{"formula": "non-crystalline InGaZnO₄ formed by cooling at 3 kelvin per picosecond", "case": "In atom (bonded to 5 O; 3.98 Å from the defect) at an O vacancy holding one H (charge -1; as H on metal; the missing O was bonded to 1 Ga and 2 Zn; nearest metals Ga at 1.8 Å, Zn at 2.0 Å, Zn at 2.7 Å, Ga at 3.0 Å and Ga at 3.3 Å)", "xc": "HSE06 on r²SCAN geometries", "remark": "such values missed their lab check, which had only other elements; a learned potential made the glass; metals trap two of the electrons, and in HSE06 such forms are almost never as stable as charge +1; includes a lasting rearrangement of the glass", "quadrupole coupling constant C_Q of ¹¹⁵In [MHz]": 98}